First-principles data

Q: What does Meep, on r2SCAN+rVV10 give for Ag2 Ge1 Hg1 Se3 Te1 [Cm, monoclinic]?
A: The wire-grid extinction ratio at 365 nm is 18.5 dB and the wire-grid transmittance at 365 nm is 71 %.